Computed values

ordered AgIn0.5Ga0.5O2 [C2/m]; ensemble Monte Carlo (on r2SCAN's valleys corrected by HSE06); electron v_avg from x = 0 to 50 nm under an applied field of 300 kV/cm 3.09 10⁷ cm/s; drift velocity of electrons in an electric field of 300 kV/cm 1.84 10⁷ cm/s
Ga2MgSiN4 [I-42m], bands: hse06, direction: fastest, kelvin: 300, field: 300, length: 50, height: 1.52; ensemble Monte Carlo (on r2SCAN's valleys corrected by HSE06, with an input set by hand) (remark: with an input chosen by hand); electron v_avg from x = 0 to 50 nm under an applied field of 300 kV/cm 2.52 10⁷ cm/s; electron mobility parallel to the electric field (Monte Carlo) 900 cm²/Vs
AuLuO2 [R-3m], bands: r2scan, direction: fastest, kelvin: 300, field: 300, length: 50; Monte Carlo on r2SCAN's valleys; electron v_avg from x = 0 to 50 nm under an applied field of 300 kV/cm 1.10 10⁷ cm/s; electron mobility parallel to the electric field (Monte Carlo) 86 cm²/Vs
lithium gallate (LiGaO2) [Pna2_1]; ensemble Monte Carlo (on r2SCAN's valleys corrected by HSE06); electron v_avg from x = 0 to 50 nm under an applied field of 300 kV/cm 1.45 10⁷ cm/s; drift velocity of electrons in an electric field of 300 kV/cm 1.50 10⁷ cm/s